First-principles data

LaMg2Ni (space group Cmcm)
functional: r2SCAN meta-GGA
electrons per atom (filled shells, La 5d): 2.9
band centre from the Fermi level (filled shells, La 5d): -1.72 eV
electrons per atom (filled shells, La 4f): 0.2
band centre from the Fermi level (filled shells, La 4f): -1.14 eV
electrons per atom (filled shells, Ni 3d): 9.0
band centre from the Fermi level (filled shells, Ni 3d): -1.62 eV

La₂Mg₁₆Sn (space group R3m)
functional: r2SCAN meta-GGA
electrons per atom (filled shells, Sn 5p): 4.0
band centre from the Fermi level (filled shells, Sn 5p): -2.63 eV

Sr₂AcNbO₆ (space group P2₁/c)
functional: r2SCAN meta-GGA
electrons per atom (filled shells, O 2p): 5.0
band centre from the valence band top (filled shells, O 2p): -1.61 eV

TaNiAs (space group Pnma)
functional: r2SCAN meta-GGA
electrons per atom (filled shells, Ta 5d): 4.3
band centre from the Fermi level (filled shells, Ta 5d): -3.34 eV
electrons per atom (filled shells, Ni 3d): 8.9
band centre from the Fermi level (filled shells, Ni 3d): -2.73 eV
electrons per atom (filled shells, As 4s): 1.5
band centre from the Fermi level (filled shells, As 4s): -13.49 eV